DFT results

Task: estimate the DFT-r2SCAN result for hexagonal MgFe$_6$Ge$_6$ [P6/mmm].
Answer: unscreened plasma frequency 1.86 eV, root-mean-square Fermi velocity 2.80 ×10⁵ m/s, ρ·λ 42.1 ×10⁻¹⁶ Ω m², lowest plasma frequency ω$_p$ 1.74 eV, largest principal value of ω$_p$ 1.92 eV and product of bulk resistivity and mean free path (ρ$_{0λ}$) along the optimal axis 39.5 ×10⁻¹⁶ Ω m²